Calculated properties

Compound  Space group  Case  Theory  Result
PbSi5  Fmm2  at 0.5 GPa  r2SCAN  longest distance from Pb to its first shell of neighbours 2.687 Å; change in volume -0.694 %
orthorhombic CsPbBr3  Pnma  -  r2SCAN  longest distance from Pb to its first shell of neighbours 3.237 Å
Mg2Pb3Se3S2  Imm2  -0.75% uniaxial strain along [100]  HSE06  longest distance from Pb to its first shell of neighbours 3.209 Å; mean transverse strain 0.210 %
Cs-Na-Mg-Pb compound CsNaMgPb  Ama2  -  r2SCAN  longest distance from Pb to its first shell of neighbours 2.831 Å
Ba4PbSeI2  P2/m  under biaxial strain of -4.5% in the (001) plane  r2SCAN  longest distance from Pb to its first shell of neighbours 3.361 Å; strain normal to the (001) plane 4.094 %
Zr-Zn-Pb-Al compound ZrZnPbAl  Pmmm  under biaxial strain of -1.6% in the (001) plane  r2SCAN  longest distance from Pb to its first shell of neighbours 3.076 Å; strain normal to the (001) plane 1.845 %
barium zirconium lead oxide BaZrPbO5  C2/c  under biaxial strain of +0.5% in the (100) plane  HSE06  longest distance from Pb to its first shell of neighbours 2.050 Å; strain normal to the (100) plane -0.181 %
Mg2Pb3S3Se2  Imm2  -  HSE06  longest distance from Pb to its first shell of neighbours 3.176 Å